Simulation summary

## a parallel bilayer of MgCl2 on HfS2 in AbC BcA stacking, sites lettered from the bottom, anions in capitals, strained to a common lattice
r2SCAN+rVV10 results
remark: not checked against measurements
ΔE relative to AbC AbC stacking: 6.40 meV per unit cell
vertical separation between the closest atomic planes of neighboring layers: 3.162 Å
dipole potential step (upper vacuum relative to lower vacuum): 56.9 mV
frequency of the shearing vibration between rigid layers: 15.6 cm^-1
interlayer breathing mode frequency in the rigid-layer approximation: 37.3 cm^-1
2D electron density lost by the bottom layer to the top layer: -1.47 ×10¹² cm⁻²

## parallel bilayer of MgCl2 midway between AbC AbC and AbC BcA stacking, stacking order: bottom → top, anions: uppercase
rev-vdW-DF2 results
remark: not checked against measurements
ΔE relative to AbC AbC stacking: 9.77 meV per unit cell
vertical separation between the closest atomic planes of neighboring layers: 3.192 Å

## a parallel bilayer of CdI2-type CaCl2 midway between AbC AbC and AbC BcA stacking, sites lettered from the bottom, anions in capitals
r2SCAN+rVV10 results
remark: not checked against measurements
ΔE relative to AbC AbC stacking: 9.80 meV per unit cell
vertical separation between the closest atomic planes of neighboring layers: 3.093 Å

## a bilayer of BiTeI (I-Bi-Te from the bottom) on BiTeI (Te-Bi-I from the bottom) with its upper layer shifted 5/12 of the cell's long diagonal from AbC CaB stacking, sites lettered from the bottom, anions in capitals, AbC AbC is at 1/3
r2SCAN+rVV10 results
remark: not checked against measurements
ΔE relative to AbC AbC stacking: 10.01 meV per unit cell
vertical separation between the closest atomic planes of neighboring layers: 3.432 Å

## bilayer of ZrSSe (S-Zr-Se from the bottom) midway between AbC AbC and AbC BcA stacking, stacking order: bottom → top, anions: uppercase
HSE06-D3(BJ) on r2SCAN+rVV10 geometries results
remark: not checked against measurements; sensitive to the layer spacing, which this method didn't relax
ΔE relative to AbC AbC stacking: 40.42 meV per unit cell